| compound | space group | system | functional | remark | ²⁷Al Fermi contact coupling A_iso [MHz] | ²⁷Al anisotropic hyperfine constant b (A∥ = a + 2b) [MHz] |
|---|---|---|---|---|---|---|
| wurtzite AlN | P6₃mc, no. 186 | Si–Ti defect pair (SiAl–TiAl), charge 0, spin 1, about C1 symmetry, nucleus: Al with 4 N at 1.83 to 1.90 Å, 3.16 Å from the atom with the most spin | DD-PBE0 on HSE06 geometries | the isotropic part lacks core polarization | 11.3 | 0.84 |
| α-Al₂O₃ | - | Ca–F defect pair (CaAl–FO), charge +2, spin 1, about C1 symmetry, nucleus: Al with 6 O at 1.80 to 2.15 Å, 2.15 Å from the atom with the most spin | HSE06 hybrid DFT | the isotropic part lacks core polarization | -12.3 | 0.28 |